{"formula": "MoO(CH2CHCH2)* dissociation into MoO* and CH2CHCH2* on Mo(110)", "xc": "optB88-vdW//rev-vdW-DF2", "remark": "this method puts whole depositions too far uphill", "reaction energy with each species adsorbed separately [eV]": 0.45}
{"formula": "dissociation of adsorbed TiH(NH2)Cl into adsorbed Ti(NH2)Cl and H on the N/Ti-terminated TiN(100) surface", "xc": "RPBE//rev-vdW-DF2", "remark": "this method puts whole depositions too far uphill", "reaction energy with each species adsorbed separately [eV]": 0.83}
{"formula": "reaction Ru(dmpd)2* + H* → Ru(dmpd)* + Hdmpd* on Ru(0001)", "case": "Hdmpd: 2,4-dimethyl-1,3-pentadiene, dmpd: 2,4-dimethylpentadienyl", "xc": "r2SCAN+rVV10//rev-vdW-DF2", "remark": "this method puts whole depositions too far uphill", "reaction energy with each species adsorbed separately [eV]": -3.11}
{"formula": "reaction TiBr4* + SiCl3* → TiBr3* + SiBrCl3* on Si-terminated C49-TiSi2(021) (axes a < c < b)", "xc": "RPBE//rev-vdW-DF2", "remark": "this method puts whole depositions too far uphill; the surface itself rearranges", "reaction energy with each species adsorbed separately [eV]": 0.20}